Simulation summary

Crystal	Symmetry	Case	Theory	Remark	Result
otherwise bare Si(001)-2×1 surface with a full top layer of As atoms	-	reaction Ga (adatom) + As (top layer) → Ga (top layer) + As (adatom) (incorporation of an adatom), 2.36 nm² surface cell	RPBE//r²SCAN+rVV10	not checked against measurements	E_inc (negative = favorable) 0.33 eV
copper(I) oxide	No. 224	N-Cl pair (N_O–Cl_O), most stable geometry for each charge state	HSE06	not checked against measurements	V_rel (q = +1, EF = VBM) 15.6 Å³; defect relaxation volume in charge state +1 at EF = E_CBM 19.4 Å³
reaction SiH3CH3* → CH3* + SiH3* on Si-terminated C54-TiSi2(111) precovered with 3.7 N(CH3)2 per nm²	-	surface cell area 1.36 nm²	r²SCAN+rVV10//rev-vdW-DF2	the same calculation in rev-vdW-DF2 missed its lab check on clean surfaces' barriers; the layer rearranges into a higher form than its reference, and a lower one may exist; it binds differently on the clean surface	change in transition-state energy from the clean surface, with both energies relative to the gas 1.28 eV
Co diffusion along the Σ13 (320)[001] symmetric tilt grain boundary in fcc Cu	-	-	PBEsol	the same calculation in r2SCAN missed its lab check	activation energy for migration of the Co–vacancy pair on Cu sites along [001] 0.57 eV; migration activation energy Em of interstitial(cy) Co parallel to [001] 1.00 eV
(10-10)-cut slab of B4 (wurtzite, P63mc) GaN with 6 cationic layers and vacuum on both sides	-	2x1 cell, bare film, Sc-doped at 1 Ga sites, cell area 33 Å², dopants in the 2nd cation layer	r²SCAN+rVV10	not checked against measurements	mean effective co-ordination number of scandium 3.9; average nearest-neighbor bond length of Sc 2.077 angstrom; average net Bader charge per Sc atom 1.89 e; avg. bond-vector change (far from dopants) 0.00 angstrom
breakdown of CH2CCH already adsorbed on platinum (111) into CH2C* and CH*	-	-	harmonic transition-state theory on rev-vdW-DF2	this method missed its lab check on barriers; the barrier may be far too high, as the top wasn't joined to the reactant; no saddle, as the path falls straight to the products	log₁₀ of the forward rate constant kf (s⁻¹) at 200 °C 1.9; log₁₀ of the forward rate constant kf (s⁻¹) at 300 °C 3.8; log₁₀ of the forward rate constant kf (s⁻¹) at 400 °C 5.2; lg(k_rev/s⁻¹) at 300 °C, site-normalised, unit coverages -1.7
Li adatom on free-standing single-layer 1H-MoS2 under 6% biaxial tensile strain, with one S vacancy in the top face and one in the bottom face as close as possible	-	at the saddle point for penetration through the sheet	r²SCAN+rVV10	-	atom-to-midplane distance of the sheet 0.00 angstrom; Bader partial charge of lithium 0.86 e; Hirshfeld moment on Li 0.09 μB; spin moment of the whole cell (N↑ − N↓) 1 μB; nearest-neighbor Li–Mo distance 2.69 angstrom; ΔE_def(sheet) 0.65 eV
boron nitride	-	N PKA, hexagonal BN structure, bonded to 3 B, 192-atom cell at 0 K, at r2SCAN+rVV10's lattice, kicked about 3° off [0001], 88° from pointing at a bonded neighbour, on a line that passes 0.2 Å from the B atom 3.2 Å ahead, one trajectory after a recoil of 32.6 eV	r²SCAN molecular dynamics	-	recoil atom kinetic energy after 2.65 fs 31.02 eV; recoil atom kinetic energy after 3.72 fs 29.42 eV; recoil atom kinetic energy after 5.36 fs 26.22 eV; recoil atom kinetic energy after 7.66 fs 21.21 eV; recoil atom kinetic energy after 11.57 fs 12.11 eV; recoil atom kinetic energy after 17.4 fs 2.04 eV